formula; case; functional; remark; shortest O_ads–Al_surf bond distance [Å]; largest change in O–H bond distance upon adsorption [Å]; largest change in C–O bond distance upon adsorption [Å]; largest change in d(C–C) from the free to the adsorbed molecule [Å]
acetylacetone (enol) adsorbed on bare α-Al2O3(0001); coverage 0.73 per nm², intact; r2SCAN+rVV10; at best metastable, as a reacted form is lower in r2SCAN+rVV10; 1.92; -0.040; 0.035; -0.021